monoclinic Ir₅Pt₃Ni₂ (Cm, #8), Cm ordering, 55% unlike pairs by PET-OMat-S (machine-learned potential) -> relative energy vs. the Cm ordering with 52% heteroatomic pairs 15.01 meV atom⁻¹